DFT results

We ran HSE06 hybrid DFT on Sn3Ge6SeS5Te3 (P31m) and found that its theoretical band gap is 0.70 eV.

When a phosphorus-on-selenium substitution in hafnium diselenide (P-3m1) (-0.75% biaxial strain in the (0001) plane, 1/18 doping) is calculated with PBE+D3(BJ), the substitution energy E_sub is 1.77 eV.

We ran RPBE on a neutral molybdenum-site vacancy in TiMoC2 (R-3m) (28-atom host supercell) and found that its electronic DOS in a window of about ±0.4 eV centered on the Fermi energy is 0.339 states/eV per atom.

We ran DFT (PBE) on MgCdZnO3 (P-3m1) and found that its E_form is -1.64 eV/atom.

We ran PW91+U on Li2Mn3NbO8 (C2/m) and found that its highest spin moment of any atom is 3.828 Bohr magnetons.

When a 2D sheet of WMoS2Te2 (Cm) (thickness 1 layer) is calculated with DFT-LDA (remark: doubtful), the E_vac − E_VBM is 6.01 eV.

When the (11-20) surface plane of TiCuAl (P3m1) (t_film = 6.9 Å) is calculated with EAM (force field), the surface energy σ is 1.42 J/m^2.

When a neutral H interstitial in Hf3ZrS8 (P-3m1) (36-atom cell, from the pure elements) is calculated with r2SCAN meta-GGA (remark: doubtful: it includes the strain energy of another functional's geometry), the defect formation enthalpy ΔH_f is 1.07 eV.